B2 Co1 Fe1 (space group Amm2), (010) face, 5.7-Å-thick slab
functional: DFT (PBE)
surface energy: 3.16 J/m²

rock-salt CsCl (space group Fm-3m), (110) surface, 7.3 Å film
functional: r2SCAN+rVV10
remark: doubtful: it includes the strain energy of another functional's geometry
surface energy: 0.28 J/m²

ordered In₀.₅Ga₀.₅As (space group Cm), (010) face, 8.3-Å-thick slab
functional: r2SCAN+D3(BJ)
remark: doubtful: it includes the strain energy of another functional's geometry
surface energy: 0.73 J/m²

Ba1 Fe2 S4 (space group I4/m), (100) face, 7.3-Å-thick slab
functional: DFT (LDA)
remark: doubtful
surface energy: 0.43 J/m²

Al1 Ga3 N6 Sc2 (space group P31m), (101̄0) face, 4.9-Å-thick slab
functional: MACE-MPA-0 (machine-learned potential)
surface energy: 1.45 J/m²

alpha-lead fluoride (space group Pnma), (001) face, 11.5-Å-thick slab
functional: revTPSS
remark: doubtful: it includes the strain energy of another functional's geometry
surface energy: 0.18 J/m²

Mo1 Nb1 W1 (space group Fmm2), (010) face, 11.3-Å-thick slab
functional: MACE-MPA-0 (machine-learned potential)
surface energy: 2.81 J/m²

C3 Mo1 Si2 (space group Imm2), (010) face, 9.6-Å-thick slab
functional: DFT (PBE)
remark: doubtful: it includes the strain energy of another functional's geometry
surface energy: 1.58 J/m²

Al3 As3 In3 P2 Sb1 (space group P31m), (101̄0) face, 12.4-Å-thick slab
functional: DFT (PBE)
remark: doubtful: it includes the strain energy of another functional's geometry
surface energy: 0.52 J/m²

titanium dioxide (space group P6₂22), (101̄1) face, 3.9-Å-thick slab
functional: SevenNet-0 (machine-learned potential)
surface energy: 0.55 J/m²
lab value: TiO2 (rutile, P42/mnm): mean surface energy 2.2 J/m² (anhydrous surface)

ordered Cd₀.₅Mg₀.₅S₀.₅Se₀.₅ (space group R3m), (112̄0) face, 8.4-Å-thick slab
functional: SevenNet-l3i5+D3(BJ) (machine-learned potential)
surface energy: 0.61 J/m²

Al1 Bi1 In1 P1 (space group R3m), (112̄0) face, 8.6-Å-thick slab
functional: DFT (PBEsol)
surface energy: 0.49 J/m²

B2 Fe1 Ni1 (space group Pmn2₁), (010) face, 5.1-Å-thick slab
functional: DFT (LDA)
remark: doubtful
surface energy: 2.96 J/m²

Cd1 O5 Se2 (space group C2/c), (001) face, 5.2-Å-thick slab
functional: DFT (PBEsol)
surface energy: 0.21 J/m²

Pt1 Rh1 (space group R3̄m), (112̄0) face, 6.8-Å-thick slab
functional: PET-MAD-S 1.6 (machine-learned potential)
surface energy: 2.33 J/m²

hexagonal lanthanum oxide (space group P3̄m1), (0001) face, 12.4-Å-thick slab
functional: r2SCAN+rVV10
remark: doubtful: it includes the strain energy of another functional's geometry
surface energy: 0.98 J/m²